Calculated properties

r2SCAN run on ν-EuBO3 finished: average QTAIM charge of Eu = 2.17 e, average QTAIM charge of B = 2.41 e, average QTAIM charge of O = -1.53 e
r2SCAN run on O9 P2 Pu2 [Cmce, No. 64] finished: magnetic moment on the plutonium atom = 3.42 μ_B
r2SCAN run on As1 Ru1 Ti1 [Ima2, No. 46] finished: electronic DOS at the Fermi energy = 0.50 per eV per atom
r2SCAN+rVV10 run on Br1 Cl1 Er1 H1 [P-3m1, No. 164] finished: nearest-neighbour Er–H distance = 2.14 angstrom, nearest-neighbour Er–Cl distance = 2.75 angstrom, nearest-neighbour H–Br distance = 2.86 angstrom
r2SCAN+U run on Sr3Fe2Ge3O12 [Ia-3d] finished: 3d-projected electron count per Fe site in the occupied bands = 5.6, barycentre of the filled part of the Fe 3d band referenced to the valence band edge E_v = -5.46 eV, 4s-projected electron count per Ge site in the occupied bands = 0.5, barycentre of the filled part of the Ge 4s band referenced to the valence band edge E_v = -6.87 eV, 4p-projected electron count per Ge site in the occupied bands = 1.0, barycentre of the filled part of the Ge 4p band referenced to the valence band edge E_v = -3.67 eV
r2SCAN run on Ag1 S1 Y2 [Cmcm, No. 63] finished: bandwidth of hyperbolic dispersion = 0.00 eV, avg. Im ε_inter for λ from 800 to 2500 nm = 32
r2SCAN+U+rVV10 run on Ag3 Br6 Cl2 Mo1 [C2/m, No. 12] finished: 3p-projected electron count per Cl site in the occupied bands = 5.5, barycentre of the filled part of the Cl 3p band referenced to the Fermi energy = -2.85 eV
r2SCAN run on SrPt2Sb2 [C2/m] finished: mean Sr Bader volume = 19.7 Å3, mean Pt Bader volume = 25.1 Å3, mean Sb Bader volume = 25.2 Å3
r2SCAN run on C24H16Cu2FeI4N8 [P-1, No. 2] finished: r2SCAN gap without SOC = 1.85 eV
r2SCAN run on Ag1 Tc2 Ti3 [P4/mmm, No. 123] finished: wavelength of the reflectance dip = 620 nm, reflectance at the dip = 52 %
r2SCAN run on Rh8SnGe2 [Immm] finished: EFG tensor eigenvalue V_zz for Sn = 2.95 ×10²¹ V/m², Sn quadrupolar asymmetry parameter η_Q = 0.81, EFG tensor eigenvalue V_zz for Ge = -4.19 ×10²¹ V/m², Ge quadrupolar asymmetry parameter η_Q = 0.78, magnitude of the Ge quadrupole coupling constant = 19.9 MHz, highest NQR transition frequency for Ge = 3.14 MHz
r2SCAN run on B1 Fe4 Y1 [P6/mmm, No. 191] finished: Fermi-level DOS projected onto Y 4d orbitals (per eV per Y atom) = 0.28, Fermi-level DOS projected onto Fe 3d orbitals (per eV per Fe atom) = 0.37, Fermi-level DOS projected onto B 2p orbitals (per eV per B atom) = 0.22
r2SCAN run on LaMn9Si4 [I4/mcm] finished: nearest-neighbour Mn–Si distance = 2.39 angstrom, first-neighbor distance r(Mn–Mn) = 2.44 angstrom, nearest-neighbour La–Mn distance = 3.33 angstrom
r2SCAN run on RuPdPt2 [P4/mmm] finished: plasma energy = 6.54 eV, Fermi velocity v_F (rms) = 4.39 ×10⁵ m/s, ρλ = 5.79 ×10⁻¹⁶ Ω m², minimum plasma energy ħω_p = 5.61 eV, largest intraband plasma frequency = 6.96 eV, ρ × λ (best axis) = 5.01 ×10⁻¹⁶ Ω m²
r2SCAN run on Ba1 Ca1 Zn17 [R3m, No. 160] finished: formation energy from the elements = -0.17 eV per atom
r2SCAN+rVV10 run on Bi6 Ca1 In8 [R-3, No. 148] finished: electronic DOS at the Fermi energy = 0.40 per eV per atom
r2SCAN run on As2 P2 Ti3 Zr1 [P3m1, No. 156] finished: EFG tensor eigenvalue V_zz for Zr = -2.11 ×10²¹ V/m², Zr quadrupolar asymmetry parameter η_Q = 0.00, magnitude of the Zr quadrupole coupling constant = 8.99 MHz, highest NQR transition frequency for Zr = 2.70 MHz
r2SCAN run on Mo1 Zn6 [Fm-3m, No. 225] finished: ε″ (interband, 0.5 eV) = 14, ε″ (interband, 0.75 eV) = 11, ε″ (interband, 1 eV) = 9.9, ε″ (interband, 1.25 eV) = 12, ε″ (interband, 1.5 eV) = 12, ε″ (interband, 2 eV) = 13
r2SCAN run on Ag2 In2 Ni1 Pd1 Zr2 [P-4m2, No. 115] finished: ε″ (interband, 3 eV) = 13, ε″ (interband, 5 eV) = 11
r2SCAN+rVV10 run on Fr3LaBr6 [P42/m] finished: V/N = 41.0 Å^3/atom
r2SCAN run on Ga1 In2 Rh3 [Cmmm, No. 65] finished: ε″ (interband, 3 eV) = 11, ε″ (interband, 5 eV) = 6.5
r2SCAN+rVV10 run on C2 Cd1 O6 Tl2 [R-3m, No. 166] finished: CBM effective mass = 0.62 m_e
HSE06 run on BiNiSe [P213] finished: theoretical band gap = 0.00 eV
r2SCAN+rVV10 run on Li1 Na1 Te1 [Pnma, No. 62] finished: bulk modulus K = 27 GPa